1. NiWMo2 [Cmm2]: PET-OMAD-S (machine-learned potential) V/N 14.2 A^3/atom
2. AlInN2 [Cm], +0.75% biaxial strain in the (001) plane: r²SCAN V/N 12.9 A^3/atom
3. Zr2Fe3Ge [P63/mmc], -3.6% (0001) biaxial strain: CHGNet 0.3.0 (machine-learned potential) V/N 14.6 A^3/atom
4. Li4TiO4 [Cmcm], +1% uniaxial strain along [001]: PET-OMat-S+D3(BJ) (machine-learned potential) V/N 9.8 A^3/atom
5. Y5Pt2Bi [I4/mcm]: PET-OMat-S (machine-learned potential) V/N 26.4 A^3/atom
6. TaNb6N7 [R-3], at p = 9 GPa: r²SCAN V/N 10.5 A^3/atom
7. RbOH (rubidium hydroxide) [P21/m]: LDA V/N 15.0 A^3/atom
8. In2GaAlO6 [P-6m2], +1% biaxial strain in the (0001) plane: MACE-MPA-0 (machine-learned potential) V/N 11.8 A^3/atom